DFT results

- KNb2O5 (Cmcm): DFT-r2SCAN volume 14.0 Å³ per atom
- Re5Al8 (I4/mmm): DFT-r2SCAN volume 14.2 Å³ per atom
- HfY2Ca2Si3O13 (P-1, triclinic): r2SCAN+rVV10 volume 11.8 Å³ per atom
- Y2Ti2Si2O11 (P21/c): DFT-r2SCAN volume 11.8 Å³ per atom
- Ga13Tb4 (Im-3m, cubic): DFT-r2SCAN volume 19.2 Å³ per atom
- GaCsC9Te2 (Fmmm, orthorhombic): DFT (LDA) volume 18.2 Å³ per atom
- AlNi2NaO6 (P2/m, monoclinic): r2SCAN+U+rVV10 volume 11.0 Å³ per atom
- Be3LiNaO4 (P-1, triclinic): DFT-r2SCAN volume 7.8 Å³ per atom